Simulation summary

Strontium at the tin position in rutile stannic oxide was studied in DD-RSH-CAM, where its r_min(Sr–O), charge state q = +4 equals 2.23 Å, its Sr off-site displacement, q = +4 equals 0.96 Å, its r_min(Sr–O), charge state q = +2 equals 2.20 Å, its Sr off-site displacement, q = +2 equals 0.56 Å, its r_min(Sr–O), charge state q = +1 equals 2.19 Å and its Sr off-site displacement, q = +1 equals 0.49 Å.

Sr on Mg's site in MgO (Fm-3m) was studied in r2SCAN, where its r_min(Sr–O), charge state q = +1 equals 2.23 Å and its Sr off-site displacement, q = +1 equals 0.00 Å.

Strontium at the tantalum position in B-tantalum(V) oxide was studied in HSE06, where its r_min(Sr–O), charge state q = +3 equals 2.29 Å, its Sr off-site displacement, q = +3 equals 0.42 Å, its r_min(Sr–O), charge state q = +1 equals 2.27 Å, its Sr off-site displacement, q = +1 equals 0.44 Å, its r_min(Sr–O), charge state q = -1 equals 2.30 Å and its Sr off-site displacement, q = -1 equals 0.46 Å.

Within r2SCAN, strontium at the zirconium position in monoclinic zirconium oxide (remark: this charge state isn't settled) is found to have a r_min(Sr–O), charge state q = +2 of 2.31 Å, a Sr off-site displacement, q = +2 of 0.78 Å, a r_min(Sr–O), charge state q = +1 of 2.30 Å and a Sr off-site displacement, q = +1 of 0.24 Å.

Sr on Hf's site in HfO2 (Pca21) was studied in HSE06, where its r_min(Sr–O), charge state q = +2 equals 2.37 Å, its Sr off-site displacement, q = +2 equals 0.57 Å, its r_min(Sr–O), charge state q = -1 equals 2.31 Å, its Sr off-site displacement, q = -1 equals 0.15 Å, its r_min(Sr–O), charge state q = -2 equals 2.24 Å and its Sr off-site displacement, q = -2 equals 0.10 Å.

Within r2SCAN, strontium at the titanium position in anatase (titania) is found to have a r_min(Sr–O), charge state q = 0 of 2.24 Å and a Sr off-site displacement, q = 0 of 0.61 Å.